Simulation summary

We ran r2SCAN+U+rVV10 on the (001) surface of Sr2FeO3Br [P4/nmm] (ending in Br over Sr, from the bulk band edges) and found that its electron affinity is 3.8 eV.

We ran r2SCAN+rVV10 on the (001) surface of Sr3Al2As4 [C2/c] (ending in half a plane of Sr over AlAs, from the bulk band edges) and found that its electron affinity is 2.2 eV.

We ran r2SCAN+rVV10 on AuSrBaAs (110) [F-43m] (AuSrBaAs termination above AuSrBaAs, from the bulk band edges) and found that its electron affinity is 2.4 eV.

When the (010) surface of C26H22Bi2Br6S4 [P-1] (ending in Br (out of C2Br) over 2 Br, H, H, C, Bi, Bi, H, H and CHS, from the bulk band edges) is calculated with hybrid DFT (HSE06), the electron affinity is 3.3 eV.